DFT results

ZrFe4Si2(001) (space group P42/mnm), thickness t = 5.5 Å
functional: HSE06 hybrid DFT
magnetization M: 1.63 μB per atom